First-principles data

Q: What does mBEEF give for a neutral vacancy on the palladium sublattice (V_Pd) (next to 2 Al and 10 Pd) in Pd7Al in Fm-3m, no. 225 (32-atom cell)?
A: The near-Fermi-level density of states (DOS, window half-width ≈ 0.4 eV) is 1.054 states/eV per atom.

Q: What does HSE06+D3(BJ) give for molybdenum-site indium (In_Mo) (next to 3 S and 3 Se) in ordered MoVS2.5Se1.5 in P1, no. 1 (1 in 4) (remark: doubtful: the cells may be in different spin or electronic states, so their differences needn't come from the stated change)?
A: The near-Fermi-level density of states (DOS, window half-width ≈ 0.4 eV) is 0.193 states/eV per atom.